DFT results

VRh8 (space group I4/mmm) / r2SCAN meta-GGA / principal component of the electric field gradient at the vanadium site: -0.33 ×10²¹ V/m² / η of the EFG at V: 0.00 / modulus of the vanadium nuclear quadrupole coupling e²Qq/h: 0.417 MHz / highest-frequency V NQR line: 0.089 MHz
intermetallic NbWRh₆ (space group P-6m2, No. 187) / r2SCAN meta-GGA / principal component of the electric field gradient at the niobium site: -2.63 ×10²¹ V/m² / η of the EFG at Nb: 0.00 / modulus of the niobium nuclear quadrupole coupling e²Qq/h: 20.3 MHz / highest-frequency Nb NQR line: 3.39 MHz / principal component of the electric field gradient at the tungsten site: -5.96 ×10²¹ V/m² / η of the EFG at W: 0.00
GeF₄ (space group I4/mmm, No. 139) / r2SCAN+rVV10 / principal component of the electric field gradient at the germanium site: -21.6 ×10²¹ V/m² / η of the EFG at Ge: 0.00 / modulus of the germanium nuclear quadrupole coupling e²Qq/h: 102 MHz / highest-frequency Ge NQR line: 17.1 MHz
Ni₆Sn₂B (nickel tin boride) (space group Fm-3m, No. 225) / r2SCAN meta-GGA / principal component of the electric field gradient at the nickel site: -1.23 ×10²¹ V/m² / η of the EFG at Ni: 0.00 / modulus of the nickel nuclear quadrupole coupling e²Qq/h: 4.83 MHz / highest-frequency Ni NQR line: 2.41 MHz / principal component of the electric field gradient at the tin site: 0.00 ×10²¹ V/m² / principal component of the electric field gradient at the boron site: 0.00 ×10²¹ V/m²